Calculated properties

crystal, space group, system, method, remark, result
ZnRu₃Si₂, P4/mmm, -, PET-OMat-S (machine-learned potential), -, mean atomic volume 13.0 Å³ per atom
Mg₄SrBa₃, P4/mmm, -, r2SCAN+D4, -, DOS near EF (about ±0.2 eV) 0.822 states/eV per atom
SnMn₂Se₄, I-42m, -, PET-OMat-S (machine-learned potential), doubtful: it relaxed to a cell whose proportions differ from the given one's by over 8%; without LO-TO splitting, ω_max(Γ) 214 cm^-1
K2NiF4-type calcium orthosilicate, -, -, HSE, -, calculated smallest direct gap 6.960 eV; harmonic average of the effective mass of holes over crystal directions 1.081 m_e
Cd₂Ge₃, C2/m, -, HSE, -, calculated band gap Eg 0.00 eV
Sn₄Ag₂Ni, C2/m, -, r²SCAN, -, bulk modulus 75 GPa
Heusler FeCo2Ge, Fm-3m, "+2% biaxial strain in the (001) plane, other dimensions held", GGA-PBEsol, -, avg. NN distance rNN 2.479 Å; distance from cobalt to the closest atom in its first coordination shell 2.479 Å; longest Co bond length in the first coordination shell 2.479 Å
NbHfGe₂, P-6m2, P = 5 GPa, r²SCAN, -, R at 589 nm 42.12 %; RI at 589 nm 3.104; extinction coefficient at 589 nm 2.146; RI at 193 nm 1.620; extinction coefficient at 193 nm 1.988
Na2CdSnCl6, R3, -, GW (G0W0 from HSE06), -, calculated band gap Eg 4.93 eV
RbAuI4O12, C2, -, DFT-LDA, doubtful: it includes the strain energy of another functional's geometry, ΔHf -0.50 eV per atom
C3H5AuFN, P21/m, -, HISS, -, calculated band gap Eg 4.97 eV
V₂Nb₂CN₃, Cmmm, -, MACE-MPA-0 (machine-learned potential), -, bulk modulus 293 GPa